GaAs (100) [F-43m]/RbF (100) [Fm-3m] interface; r2SCAN+rVV10; work of separation 0.542 J/m²; shortest distance across 2.05 Å; interface dipole 2.64 eV
P4/ncc Sr3SiO5(100) on P-3m1 La2O3(0001); r2SCAN+rVV10; work of separation 0.884 J/m²; shortest distance across 2.36 Å; interface dipole -1.41 eV
Fm-3m PtIn2(110) on Pm-3n Nb3Pt(110); r2SCAN+rVV10; work of separation 3.27 J/m²; shortest distance across 2.67 Å; contact potential 0.366 eV
Rh (100) [Fm-3m]/CuGaTe2 (103) [I-42d] contact; r2SCAN+rVV10 with HSE06 band edges (remark: this method failed a lab check: a barrier's change between two metals on one substrate); electron barrier 1.04 eV; hole barrier 0.156 eV
ScFeGe [P-62m]; r2SCAN; smallest cell that fits MgO(001) within 2% 177 Å²; strain at the best simple match to MgO(001) 8.7 %
I-42d SiO2(110) on P21 HfZrO4(001) [ferroelectric hafnia (100)]; r2SCAN+rVV10; work of separation 3.20 J/m²; shortest distance across 1.64 Å; interface dipole 1.35 eV
Pnma Ba3GeO(010) on Fm-3m SrO(100); r2SCAN+rVV10 with HSE06 band edges; valence offset (film less substrate) 3.50 eV; conduction offset (film less substrate) -0.697 eV
GeS (100) [Pnma]/Cs2P3 (111) [Fmmm] interface; r2SCAN+rVV10; work of separation 0.370 J/m²; shortest distance across 2.56 Å; interface dipole 1.59 eV
Nb3AlC2 [P63/mmc]; r2SCAN; bulk modulus 213 GPa
NbTe4 (110) [P4/mcc]/AuZn (100) [Pm-3m] interface, fit 4; r2SCAN+rVV10; work of separation 1.09 J/m²; shortest distance across 2.57 Å; contact potential -0.294 eV
ZnO–Mg0.125Cd0.125Zn0.75O heterointerface, strained to ZnO (10−10); HSE06 + SOC (remark: this method failed a lab check: barrier for holes); hole barrier from the first layer into the second 0.0472 eV
Hf4CN3 [R-3m]; r2SCAN; shear modulus 182 GPa; Young's modulus 445 GPa
Fm-3m CoSi2(111) on I4/m Ga2Te5(101); r2SCAN+rVV10; shortest distance across 2.37 Å; interface dipole 0.746 eV
Pnma CaH2(001) on Pmc21 AlGaN2(010) [wurtzite (10-10)]; r2SCAN+rVV10 with HSE06 band edges; valence offset (film less substrate) -0.261 eV; conduction offset (film less substrate) -0.520 eV
P4/mmm Sr2Nb5O9(001) on Fm-3m SrO(100); r2SCAN+rVV10 with HSE06 band edges (remark: this method failed a lab check: a barrier's change between two metals on one substrate); electron barrier 1.28 eV; hole barrier 3.49 eV
YSb (100) [Fm-3m]/BPO4 (100) [I-4] interface; r2SCAN+rVV10 (remark: this method failed a lab check: work of separation); work of separation 0.351 J/m²
2D heterostructure WS2/W0.5Mo0.5S2; r2SCAN+rVV10 with HSE06 band edges; electron barrier from the lower sheet into the upper 0.191 eV
P63/mmc Pt2Si3(0001) on P-6c2 BaTiSi3O9(0001); r2SCAN+rVV10 with HSE06 band edges (remark: this method failed a lab check: a barrier's change between two metals on one substrate); electron barrier 1.90 eV; hole barrier 3.17 eV
ScPt3 (100) [Pm-3m]/Y3Al5O12 (100) [Ia-3d] contact; r2SCAN+rVV10 with HSE06 band edges (remark: this method failed a lab check: a barrier's change between two metals on one substrate); electron barrier 2.03 eV; hole barrier 4.22 eV
2D heterostructure MoTe2/HfSeS; r2SCAN+rVV10 with HSE06 band edges; electron barrier from the lower sheet into the upper 0.936 eV
SnSe (010) [Cmcm]/BaZrO3 (100) [Pm-3m] interface; r2SCAN+rVV10; work of separation 0.907 J/m²; shortest distance across 2.91 Å; interface dipole 0.364 eV
NbS2/monolayer phosphorene; r2SCAN+rVV10 with HSE06 band edges (remark: this method failed a lab check: a barrier's change between two contacts, against spectra); electron barrier 1.37 eV; hole barrier 0.150 eV
Pm-3m RbMnF3(100) on F-43m GaAs(100); r2SCAN+rVV10; work of separation 0.709 J/m²; shortest distance across 2.02 Å; interface dipole -0.303 eV
4H-SiC–a-Y0.7In0.3O1.5 interface; r2SCAN (remark: a learned potential made the glass); insulator density 5.41 g/cm³; insulator's optical permittivity 3.84